First-principles data

When β-Pu2O3 (+2.4% strain applied along the [11-20] axis) is calculated with DFT-PBEsol (remark: doubtful), the density of states within about 0.2 eV of the Fermi level is 1.918 states/eV per atom and the spin polarisation near the Fermi level is 100 %.
When ZrHfGa4 in P6/mmm is calculated with DFT-PBEsol, the density of states within about 0.2 eV of the Fermi level is 0.189 states/eV per atom, the shear modulus (Hill average) is 73.44 GPa, the Young's modulus (Hill average) is 183.7 GPa, the elastic constant C11 is 237.8 GPa, the elastic constant C12 is 94.09 GPa and the elastic constant C13 is 75.68 GPa.